Crystal & Functional & Remark & E_seg relative to the same defect in bulk CuAl₂ (negative = bound) [eV] \\
\hline
diffusion of the pair of substitutional P and a vacancy on Cu sites along the (112)[1-10] symmetric tilt grain boundary in θ-CuAl2 & PBEsol & not checked against measurements; the defect's lowest form includes an antisite, and might come apart & -0.55 \\